Calculated properties

Within r2SCAN, NaCuF5 in C2/c is found to have a VB1–VB2 splitting in the spin channel of the VBM of 0.13 eV. Within r2SCAN+rVV10, Tl3Mg2NpSe6 in C2/m is found to have a VB1–VB2 splitting in the spin channel of the VBM of 0.07 eV.